Simulation summary

r2SCAN meta-GGA run on LiVCoAl [F-43m, #216], +2.4% (001) biaxial strain finished: E_strain = 11.63 meV/atom, average in-plane stress (σ_xx + σ_yy)/2 (tensile > 0) = 6.428 GPa
OFR2 run on ordered AgAlS0.5Se1.5 [C2, #5], uniaxial strain ε = +1.2% along [100] finished: E_strain = 0.419 meV/atom, uniaxial normal stress (compression negative) = 0.516 GPa